DFT results

compound, symmetry, case, functional, result
Zn2Ag3In3, P-6m2, -, PET-MAD-S 1.6 (machine-learned potential), bulk modulus B 61 GPa
Ga5AlSe6, -, "two-dimensional crystal, biaxially strained in plane by +1.5%", HSE06@PBE, "calculated direct gap Eg,dir 2.458 eV"